Simulation summary

1. Ir4Mg3Si [I4/mmm], on the lattice of Ir4Zn3Si: r2SCAN density of states N(E) averaged over approximately E_F ± 0.2 eV 0.264 states/eV per atom, isotropic shear modulus μ (Hill approximation) 128.7 GPa, Hill-averaged Young's modulus 328.3 GPa, elastic constant C11 431.0 GPa, elastic constant C12 153.7 GPa, elastic constant C13 162.6 GPa
2. BaLi₄P₂ [Cmmm]: vdW-DF3-opt1 density of states N(E) averaged over approximately E_F ± 0.2 eV 0.147 states/eV per atom
3. PdNi₂Ge₄ [R-3m]: optB88-vdW density of states N(E) averaged over approximately E_F ± 0.2 eV 0.355 states/eV per atom
4. BaCa₂Zn₂Ga₂ [R-3m]: vdW-DF density of states N(E) averaged over approximately E_F ± 0.2 eV 0.394 states/eV per atom
5. HfWV₂C₄ [C2/m]: r2SCAN density of states N(E) averaged over approximately E_F ± 0.2 eV 0.414 states/eV per atom, isotropic shear modulus μ (Hill approximation) 197.4 GPa, Hill-averaged Young's modulus 484.0 GPa, Poisson's ratio (Hill) 0.226, isotropic aggregate V_P 7.297 km/s, transverse elastic wave velocity in the polycrystal 4.341 km/s
6. La₂Au₆In [Fm-3m]: vdW-DF3-opt2 (remark: doubtful) density of states N(E) averaged over approximately E_F ± 0.2 eV 0.540 states/eV per atom
7. TiPt₂Al [P4/mmm], in the unit cell of TiCu₂Al: r2SCAN density of states N(E) averaged over approximately E_F ± 0.2 eV 0.744 states/eV per atom, average v_F 3.912 10⁵ m/s
8. YAgAl [P-62m]: HSE06 density of states N(E) averaged over approximately E_F ± 0.2 eV 0.493 states/eV per atom, total-energy difference E − E_Imm2 34.70 meV atom⁻¹
9. ZrCoGa₅ [P4/mmm]: LDA density of states N(E) averaged over approximately E_F ± 0.2 eV 0.389 states/eV per atom
10. TaS₂, 2D sheet, uniaxial strain of -2.4% in the sheet plane, transverse to the shortest primitive vector: r2SCAN density of states N(E) averaged over approximately E_F ± 0.2 eV 0.738 states/eV per atom, total energy per atom referenced to zero strain 6.604 meV atom⁻¹, σ_2D (uniaxial, tensile positive) -2.718 N/m
11. ReZrSe₄ [Cmmm]: r²SCAN+rVV10 density of states N(E) averaged over approximately E_F ± 0.2 eV 0.495 states/eV per atom, electron spin polarization in an energy window around E_F -6.89 %, maximum site-projected spin moment 1.497 μB
12. U2SbN2 [P-3m1]: PBEsol+SOC density of states N(E) averaged over approximately E_F ± 0.2 eV 1.734 states/eV per atom, maximum site-projected spin moment 1.085 μB, largest absolute orbital contribution to an atom's magnetic moment 1.555 μB
13. Co₂RhNi₂Al₅ [Amm2], (010) biaxial strain, ε_∥ = +1%, ε_⊥ = 0: r2SCAN (remark: doubtful: the k-mesh, or the interpolation on it, may be too coarse) density of states N(E) averaged over approximately E_F ± 0.2 eV 0.515 states/eV per atom
14. MnPd2Ga [Fm-3m]: rSCAN density of states N(E) averaged over approximately E_F ± 0.2 eV 0.426 states/eV per atom, average v_F 7.766 10⁵ m/s, electron spin polarization in an energy window around E_F -17.70 %, maximum site-projected spin moment 3.986 μB
15. Pd₄CoNi₄ [I4/mmm]: r2SCAN density of states N(E) averaged over approximately E_F ± 0.2 eV 0.882 states/eV per atom, electron spin polarization in an energy window around E_F -71.63 %, maximum site-projected spin moment 2.167 μB
16. NbAg₃ [P4/nmm], in the unit cell of HfAg₃: r2SCAN density of states N(E) averaged over approximately E_F ± 0.2 eV 0.488 states/eV per atom
17. RuNi₂Ge₄ [R-3m]: GAM density of states N(E) averaged over approximately E_F ± 0.2 eV 0.534 states/eV per atom
18. ZrNbSe₂Te₂ [P-3m1], in the unit cell of ZrTiSe₂Te₂: LDA+SOC density of states N(E) averaged over approximately E_F ± 0.2 eV 0.705 states/eV per atom
19. SnPt2STe4Se [Cm], +3% shear strain between [001] and [010]: HISS density of states N(E) averaged over approximately E_F ± 0.2 eV 0.073 states/eV per atom
20. PbSnTe₂ [Amm2]: r²SCAN+SOC density of states N(E) averaged over approximately E_F ± 0.2 eV 0.026 states/eV per atom
21. WNb₄ [C2/m]: vdW-DF3-opt2 density of states N(E) averaged over approximately E_F ± 0.2 eV 1.212 states/eV per atom
22. W₃Nb [Cmcm], in the unit cell of Ta₃Nb: LDA (remark: doubtful) density of states N(E) averaged over approximately E_F ± 0.2 eV 0.390 states/eV per atom
23. CrRh4NiGa2 [P4/mmm]: TASK density of states N(E) averaged over approximately E_F ± 0.2 eV 0.999 states/eV per atom, electron spin polarization in an energy window around E_F -5.65 %, maximum site-projected spin moment 3.304 μB
24. VWCN [P3m1]: revTPSS density of states N(E) averaged over approximately E_F ± 0.2 eV 0.553 states/eV per atom